{"compound": "cubic Li2MoO4 (lithium orthomolybdate)", "space_group": "Fd-3m, cubic", "method": "HSE06@PBE", "calculated bandgap energy [eV]": 5.80}